W4S5Se3 (space group Pm, #6) (ordering with Pm symmetry, 40% of pairs unlike) was studied in GGA-PBEsol, where its theoretical smallest direct gap equals 1.242 eV.